First-principles data

Cu (111), bare, reaction SiH3(NiPr2) → C6H16NSi* + H* (by C-H scission; SiH3(NiPr2) = (diisopropylamino)silane) at a full inhibitor layer of butanethiol (bound by BuSH → C4H9S* + ½ H2; 6.1 per nm²), less one molecule per cell,, A = 1.48 nm² per cell; r2SCAN+rVV10; reacting C-H distance at the transition state 1.95 Å; reacting H-Cu distance at the transition state 1.75 Å; reacting C-Cu distance at the transition state 3.48 Å
defect complex of an oxygen vacancy and an added hydrogen atom near the a-HfO2/a-InGaZn4O7 heterointerface, at a depth of 0.9 Å in amorphous InGaZn4O7 from interface 2; HISS (remark: one site in one model; shallow levels aren't counted; the passivant doesn't stay bonded at the defect; a nearby site is lower; a lower state of another sort isn't counted; includes a wider rearrangement of the stack; its depth differs with its charge); stable charge with the Fermi level at the VBM of amorphous InGaZn4O7 3 e; stable charge with the Fermi level at the CBM of amorphous InGaZn4O7 1 e
[Zn(SO4)(H2O)5] species in an aqueous medium, octahedral, singlet, ligand bound by 1 sulfuryl O; ligand, in any protonation state: sulfate; B3LYP-D4/C-PCM with no outer waters; highest harmonic wavenumber 3828 cm-1
reduced-density amorphous InGaZnO4 (ρ = 5.24 g cm⁻³), Zn atom (neighbours O at 1.89, 1.90, 1.98 and 2.25 Å; nearest metal Ga at 2.70 Å; 4.62 Å from the defect) at an O vacancy (charge +1; the missing O was bonded to 1 In, 1 Ga and 1 Zn; nearest metals Ga at 1.5 Å, Zn at 2.0 Å, In at 2.4 Å, Zn at 3.0 Å and In at 3.6 Å); r²SCAN (remark: a learned potential made the glass; this form is never the stable one in HSE06); net s spin on the atom (in its PAW sphere) 0.005 electrons; net p spin on the atom (in its PAW sphere) 0.005 electrons; net d spin on the atom (in its PAW sphere) 0.002 electrons
ion-pair production in the gas phase (e + SiHFI → SiHF⁺ + I⁻ + e); CCSD(T)//ωB97X-D3(BJ) (remark: not checked against measurements); thermochemical threshold energy at 0 K 8.35 eV
N_O in amorphous In-Ga oxide (In:Ga = 3:1), for E_F at the conduction band minimum and ½N2 and ½O2 reservoirs, at the oxygen site formerly bound to gallium at 1.84 and 1.98 Å and indium at 2.24 and 2.43 Å; HSE06 (relaxed in HSE06) (remark: a learned potential made the glass; not checked against measurements, and a related check on crystals missed; one site in one model); formation energy (charge +1) 4.67 eV; formation energy (charge 0) 4.65 eV; formation energy (charge -1) 4.06 eV
cubic Rh(331) [Fm-3m, cubic], stepped surface with (111) terraces, unreconstructed; GGA-PBEsol (remark: not checked against measurements); work function 4.9 eV; vs lab value: Rh (fcc, Fm-3m): work function 4.75 eV (polycrystal)
low-cristobalite SiO2(101) carrying 4.9 single silanol (≡Si–OH) sites per nm², etch step (*O)3SiF + PF5(g) → (*O)2SiF2 + *OPF4 (PF5 breaking the Si-O back bond), simulation cell of 1.63 nm²; HSE06-D3(BJ)//r2SCAN+rVV10 with a ωB97M-V cluster correction (remark: r2SCAN+rVV10 missed its lab check on barriers); activation barrier (from the adsorbed state) 1.14 eV; transition-state energy (relative to the separated reactants) 0.84 eV; reverse barrier 0.33 eV; overall barrier (largest rise from any state to a later one) 1.14 eV
e + FeI(CO)2 → CO + FeI(CO)+ + 2e (dissociative ionization, gas phase); ωB97M-V//ωB97X-D3(BJ) (remark: not checked against measurements); thermochemical threshold energy at 0 K 8.77 eV
ion-pair production in the gas phase (e + GaCl2(PH3) → GaCl(PH3)⁺ + Cl⁻ + e); CCSD(T)//ωB97X-D3(BJ) (remark: not checked against measurements); thermochemical threshold energy at 0 K 7.12 eV
atomic Cl adsorbed on hydroxylated bixbyite Y2O3(111), with 3.1 bridging OH per nm², adsorbate density 0.52 nm^-2; RPBE-D3//r2SCAN+rVV10 (remark: not checked against measurements; the gap nearly closes, so it's sensitive to the cell and method); adsorption energy (negative if bound) -2.17 eV; adsorption energy (against half a free Cl2 molecule) -0.87 eV
hexagonal TaB2 [P6/mmm, hexagonal], H at a vacancy trap on the B sublattice, 3 Ta and 4 B around the hydrogen atom; r²SCAN (remark: not checked against measurements; the real crystal is probably full of vacancies, unlike this ideal one); binding energy of interstitial H to the vacancy (positive if they attract, without zero-point energy) 1.59 eV; binding energy of interstitial H to the vacancy (positive if they attract, with zero-point energy) 1.60 eV
the gas-phase dissociative ionization e⁻ + WO2Br2 → WOBr2⁺ + O + 2 e⁻; CCSD(T)//ωB97X-D3(BJ) (remark: not checked against measurements; some of this molecule's thresholds have a large triples correction); thermochemical threshold energy at 0 K 15.54 eV
amorphous In-Ga-O with In:Ga = 2:1, In atom (bonded to 6 O at 2.05 to 2.44 Å), melt-quench model no. 2, without defects; r²SCAN (remark: such values missed their lab check, which had only other elements; a learned potential made the glass); quadrupole coupling C_Q of ¹¹⁵In -216 MHz; field-gradient asymmetry η 0.84
amorphous organosilicate dielectric (SiCOH) with a CH2 bridge fraction of 0.25 (model composition Si32C16O48H32), one CO2 molecule, guest stationary in the most stable position of one cell, its centre 2.7 Å from the nearest atom of the empty glass, nearest guest–host pair O–H at 2.53 Å; r2SCAN+rVV10 (remark: the glass is a bond-switching model); harmonic wavenumber of the guest with the glass held still (highest mode) 2410 cm-1; harmonic wavenumber of the guest with the glass held still (2nd highest mode) 1350 cm-1; harmonic wavenumber of the guest with the glass held still (3rd highest mode) 650 cm-1; harmonic wavenumber of the guest with the glass held still (4th highest mode) 630 cm-1; harmonic wavenumber of the guest with the glass held still (5th highest mode) 100 cm-1; harmonic wavenumber of the guest with the glass held still (6th highest mode) 90 cm-1
bare MgO(100), surface Mg atom (bonded to 5 O, and to S of the adsorbate; 0.1 Å above the adsorbate-free surface's top heavy atom) beside reacted H2S (split into SH (on Mg) and H (on O)), coverage 0.71 per nm²; PBEsol ΔSCF on r2SCAN+rVV10 geometries (remark: its lab check passed, but had no case like this; its calibration, in a metal, may not carry over; other products may be lower); core-level Mg 2p3/2 binding energy (from the vacuum level of the adsorbate-free surface, calibrated to one measured line) 53.54 eV
NH2NH(ads) → NHNH(ads) + H(ads) on the Mo(321) surface; harmonic transition-state theory on optB88-vdW//rev-vdW-DF2 (remark: the same calculation in rev-vdW-DF2 missed its lab check on barriers); log10 of the forward rate constant in s⁻¹ (200 °C) 6.0; log10 of the forward rate constant in s⁻¹ (300 °C) 7.3; log10 of the forward rate constant in s⁻¹ (400 °C) 8.2; log10 of the backward rate constant in s⁻¹ (300 °C, per site at unit coverages) -1.1
clean Si(001)-(2×1) with its surface layer replaced by Sb, neutral Ge atom on Si's site, A = 2.36 nm² per surface cell; ωB97M-V//r2SCAN+rVV10 (remark: r2SCAN+rVV10 missed its lab check; includes a rearrangement of the surface); segregation energy from the ninth atomic layer to the third atomic layer (under a dimer row) (negative if favourable) 0.04 eV
an adlayer of C2H5 on Al/Rh-terminated RhAl(110), 1.01 nm² cell; r2SCAN+rVV10//rev-vdW-DF2 (remark: not checked against measurements); mean formation energy per adsorbate (7.9 per nm², against CH4(g) and H2(g)) 1.79 eV; mean formation energy per adsorbate (8.9 per nm², against CH4(g) and H2(g)) 2.04 eV
amorphous In-Ga-Zn oxide (In:Ga:Zn = 3:1:1), O atom (bonded to 1 In and 2 Ga; 2.60 Å from the defect) at an O vacancy holding one H (charge -1; as H on metal; the missing O was bonded to 3 In and 1 Ga; nearest metals Ga at 1.4 Å, In at 2.0 Å, In at 2.5 Å, In at 3.6 Å and Ga at 3.9 Å); HSE06 on r2SCAN geometries (remark: such values missed their lab check; a learned potential made the glass; metals trap two of the electrons, and in HSE06 such forms are almost never as stable as charge +1); quadrupole coupling C_Q of ¹⁷O 6.41 MHz
an isolated pair of neutral Ni atoms, lowest electronic state found, head-on collision, by centre-of-mass energy; scalar-relativistic PBE0 (remark: not checked against measurements); distance of closest approach (at 1 eV) 1.650 Å; distance of closest approach (at 3 eV) 1.549 Å; distance of closest approach (at 10 eV) 1.376 Å; distance of closest approach (at 30 eV) 1.177 Å; distance of closest approach (at 100 eV) 0.946 Å; distance of closest approach (at 300 eV) 0.732 Å
N dopant on the O site at the 180° (010) domain wall in orthorhombic Pca2_1 Hf0.5Zr0.5O2, with the tetragonal pattern kept and the polar layers in register, cations ordered in planes that alternate along c, at +1% biaxial strain across the polar axis, charge -1, defect at (0.25, 0.75, 0.25) of the non-polar parent's cell, 3-fold O site, one defect per 53 Å² of wall, wall moving with oxygen staying in its cation tetrahedron; LDA on r2SCAN+rVV10 geometries (remark: not checked against measurements; the wall slides freely from some places; uncorrected for its images' field, which can attract the wall); highest overall climb for the wall to pass the defect (easier direction) 0.392 eV; highest overall climb for the wall to pass the defect (harder direction) 0.403 eV
second transition state in the aqueous cleavage of the Si-O bond of Si((CH2)3NH2)(OH)2-OSiH3 (a cluster model of a low-k film or a silane's monolayer) by water, 3 further explicit waters, in pure water, associative path; at this point: H transfer; ωB97M-V/SMD//B3LYP-D4; Si-O Wiberg bond order (bond to the leaving group) 0.56; intrinsic atomic orbital charge on the central Si 1.75 e; intrinsic atomic orbital charge on the leaving O -1.04 e
the gas-phase dissociative ionization e⁻ + TiCl3(NHMe) → TiCl3⁺ + NHMe + 2 e⁻; r2SCAN-D4//ωB97X-D3(BJ) (remark: not checked against measurements); thermochemical threshold energy at 0 K 12.01 eV